When antisite N on the B sublattice next to antisite B on the N sublattice in hexagonal boron nitride (at the measured lattice, charge -1, spin 1/2, about C1 symmetry, nucleus: B with 3 N at 1.44 to 1.48 Å, 4.03 Å from the atom with the most spin) is calculated with DD-PBE0 on HSE06 geometries (remark: this charge is never the stable one), the isotropic component of the boron-11 hyperfine interaction is 4.83 MHz, the dipolar hyperfine coupling T of ¹¹B (A∥ = a_iso + 2T) is 3.43 MHz, the CQ(¹¹B) is 3.30 MHz and the N↑ − N↓ in the atom's Voronoi cell is 0.048 electrons.